{"formula": "titanium vanadium aluminum carbide (TiV3Al2C2)", "sg": "P3m1, #156", "xc": "PET-OMat-S (machine-learned potential)", "cell volume per atom [Å3/atom]": 12}